First-principles data

formula & space group & case & functional & remark & result \\
\hline
Ga3AlP4 & P-43m & Ni on Ga's site, an ordered alloy, with the pure elements as reservoirs & r2SCAN with HSE06 band edges & not checked against measurements & formation energy with the Fermi level at midgap 1.57 eV; lowest-formation-energy charge state at midgap -1 e \\
parallel bilayer of Bi2SeTe2 in AbCaB CaBcA stacking & - & sites labeled bottom to top, uppercase for anions and lowercase for cations & DFT-LDA & not checked against measurements & d$_{int}$ (distance between the layers' facing atomic planes) 2.679 Å; ω$_{shear}$ (rigid layers) 16.5 cm-1; LB mode frequency (rigid-layer approximation) 21.9 cm-1 \\
gallium zinc oxide (amorphous, 5 Ga per 1 Zn) & - & O atom (bonded to 3 Ga; to 3 Ga and 1 Zn without the defect; 3.48 Å from the defect) at interstitial H (charge -1; as a hydroxyl; nearest metals Zn at 2.2 Å, Ga at 2.6 Å, Ga at 2.7 Å, Ga at 2.8 Å and Ga at 2.9 Å) & r²SCAN & not checked against measurements; a learned potential made the glass; metals trap two of the electrons; includes a lasting rearrangement of the glass; without the cell's charged background, about 0.2 eV higher per unit of positive charge; with the core hole its sign may differ & initial-state ΔBE(O 1s) vs. the O mean in the defect-free film -0.91 eV; O 1s binding energy shift without final-state effects, relative to the same atom in the absence of the defect -0.58 eV \\
unpassivated Ta(110) surface & - & reaction WCl4* → WCl3* + Cl* (further dissociation; following WCl5 → WCl4* + Cl*; the grafted W is bonded to four Ta of the surface), surface supercell of 1.23 nm² & r2SCAN+rVV10 & not checked against measurements; other bonds change too; the starting surface has a lower form & energy of the products relative to the reactants -1.66 eV \\
wet etching of the B-O bond of [BF$_{3}$-OSiH$_{3}$]⁻ by water (cluster model of borosilicate glass) & - & neat H₂O, direct path not via an adduct, 3 added explicit H₂O & r2SCAN-D4/SMD//B3LYP-D4 & this method missed its lab check; the change with temperature is unreliable & log10 of the Eyring rate constant per bond (s⁻¹) in pure water at 80 °C -9.9; log10 of the Eyring rate constant per bond (s⁻¹) in pure water at 160 °C -6.8 \\
dimerized (100) face of Si$_{0.5}$Ge$_{0.5}$, each dimer carrying OH on its silicon atom and H on its germanium atom, with the OH groups zigzagging from side to side along the row & - & Cl atom (bonded to Si of the surface) of reacted Cl2 (split into Cl (on Ge) and Cl (on Si)), θ = 0.82 nm⁻² & r2SCAN+rVV10 & one random arrangement of the alloy; other products may be lower & distance from adsorbate Cl to the bonded surface Si atom 2.08 Å; z coordinate relative to the highest non-hydrogen atom of the slab without adsorbate -0.1 Å \\
NiAl & Pm-3m & randomly placed Cl atoms on Ni sites, 2.8 per 100 lattice sites, or 6% of the Ni sites & GGA-PBEsol & - & typical nearest-neighbor distance d(Cl–Cl) 4.94 Å; typical d$_{NN}$(Cl→Ni) 2.61 Å; typical d$_{NN}$(Cl→Al) 2.40 Å; typical nearest-neighbor distance d(Ni–Ni) 2.80 Å; typical d$_{NN}$(Ni→Al) 2.43 Å; typical nearest-neighbor distance d(Al–Al) 2.80 Å \\
gaseous AlMeBr2 & - & name: dibromo(methyl)aluminium & G0W0@ωB97X-D3(BJ)//ωB97X-D3(BJ) & - & binding energy of the occupied level numbered 1 from the HOMO, degenerate sets counted once 10.8 eV \\